Calculated properties

hydroxylated α-cristobalite SiO$_{2}$(101) (single silanols, 4.9 OH/nm²), reaction O-SiH3* + tBuOH → O-SiH2(OtBu)* + H2 (co-reactant's ligand exchange; following O-H* + SiH3(NiPr2) → O-SiH3* + HNiPr2; the grafted Si is bonded to one O of the surface), 1.63 nm² surface cell by transition-state theory on RPBE//r2SCAN+rVV10 (remark: r2SCAN+rVV10 missed its lab check on barriers; a higher saddle may lie on the way) => base-10 logarithm of the forward reaction rate constant (s⁻¹) from the adsorbed complex at 100 °C -11.9, base-10 logarithm of the forward reaction rate constant (s⁻¹) from the adsorbed complex at 200 °C -7.1, base-10 logarithm of the forward reaction rate constant (s⁻¹) from the adsorbed complex at 300 °C -4.0, base-10 logarithm of the forward reaction rate constant (s⁻¹) from the adsorbed complex at 400 °C -1.7
unmodified (10-10) surface of B4-type (wurtzite) ZnO, ligand transfer O* + WOF4 → O-WOF3* + F*, which hands F to a top Zn atom (originally bonded to 3 O), surface unit cell of 1.34 nm² by transition-state theory on RPBE//r2SCAN+rVV10 (remark: not checked against measurements; a higher saddle may lie on the way) => log10 of the surface reaction rate constant in s⁻¹ at 150 °C, from the adsorbed state 7.2, log10 of the surface reaction rate constant in s⁻¹ at 250 °C, from the adsorbed state 8.3, log10 of the surface reaction rate constant in s⁻¹ at 350 °C, from the adsorbed state 9.0
Si(100)-2×1 with the dangling bond of every dimer atom saturated by one Br, etch step (*Si)2(*SiBr)SiBr + H2O(g) + H2O(g) → (*Si)2(*SiBr)Si(OH) + HBr(g) + H2O(g) (H2O replacing Br, with a second H2O as the proton's relay), 1.18 nm² supercell by transition-state theory on HSE06-D3(BJ)//r2SCAN+rVV10 with a CCSD(T) cluster correction (remark: r2SCAN+rVV10 missed its lab check on barriers) => log10 k (k in s⁻¹, reaction from the adsorbed state, 25 °C) -4.5, log10 k (k in s⁻¹, reaction from the adsorbed state, 250 °C) 0.7, log10 k (k in s⁻¹, reaction from the adsorbed state, 600 °C) 3.3
otherwise clean Si0.5Ge0.5(001)-2×1, strained to the lattice of Si (−2.0%), reaction AlCl2* → AlCl* + Cl* (decomposition of an adsorbed fragment; the group's Cl moves to a surface Si atom that is two bonds from its site, and its Al atom bonds to a surface Si atom that is bonded to its site) at the two atoms of one dimer (Si-AlCl2 and Si-Cl), 2.36 nm² cell by transition-state theory on rev-vdW-DF2//r2SCAN+rVV10 (remark: r2SCAN+rVV10 missed its lab check on barriers; one random arrangement of the alloy; the surface rearranged as it relaxed) => log10(k/s⁻¹) at 400 °C 11.0, log10(k/s⁻¹) at 600 °C 11.2, log10(k/s⁻¹) at 800 °C 11.3, log10(k/s⁻¹) at 1000 °C 11.4
H-terminated Ge(111) (one H per surface Ge atom), etch step (*Ge)SiCl3 + HF(g) + H2O(g) → *GeH + H2O(g) + SiCl3F(g) (HF breaking the last Si-Ge back bond, with H2O as the proton's relay), 1.25 nm² supercell by transition-state theory on RPBE//r2SCAN+rVV10 (remark: r2SCAN+rVV10 missed its lab check on barriers) => log10 k (k in s⁻¹, reaction from the adsorbed state, 25 °C) -17.9
β-Si3N4(0001) with 6.0 OH and 6.0 NH per nm², etch step (*N)2(*NH)SiF + HF(g) + HF(g) → (*N)(*NH)SiF2 + *NH + HF(g) (HF breaking the Si-N back bond (to *N), with a second HF as the proton's relay), 1.50 nm² cell by transition-state theory on RPBE//r2SCAN+rVV10 (remark: r2SCAN+rVV10 missed its lab check on barriers; the surface is metastable, as it has a lower form) => log10 k (k in s⁻¹, reaction from the adsorbed state, 25 °C) -11.0, log10 k (k in s⁻¹, reaction from the adsorbed state, 250 °C) -1.2, log10 k (k in s⁻¹, reaction from the adsorbed state, 600 °C) 3.9
hydroxylated monoclinic HfO2(-111), with 2.3 terminal OH and 2.3 bridging OH per nm², reaction O-H* + ZnCl2 → O-ZnCl* + HCl (first ligand exchange), 1.31 nm² cell by transition-state theory on rev-vdW-DF2//r2SCAN+rVV10 (remark: r2SCAN+rVV10 missed its lab check on barriers; the products lie above the transition state) => base-10 logarithm of the forward reaction rate constant (s⁻¹) from the adsorbed complex at 100 °C -13.8, base-10 logarithm of the forward reaction rate constant (s⁻¹) from the adsorbed complex at 200 °C -8.0, base-10 logarithm of the forward reaction rate constant (s⁻¹) from the adsorbed complex at 300 °C -4.2, base-10 logarithm of the forward reaction rate constant (s⁻¹) from the adsorbed complex at 400 °C -1.5
LaF$_{3}$(0001) facet, ligand transfer F* + AlCl(CH3)2 → CH3* + AlFCl(CH3), which hands CH3 to a top La atom (originally bonded to 9 F; already with 2 CH3 in place of as many F), surface unit cell of 1.33 nm² by transition-state theory on HSE06-D3(BJ)//r2SCAN+rVV10 (remark: r2SCAN+rVV10 missed its lab check on barriers; a higher saddle may lie on the way; the products lie above the transition state) => log10 of the surface reaction rate constant in s⁻¹ at 150 °C, from the adsorbed state -12.8, log10 of the surface reaction rate constant in s⁻¹ at 250 °C, from the adsorbed state -8.0, log10 of the surface reaction rate constant in s⁻¹ at 350 °C, from the adsorbed state -4.7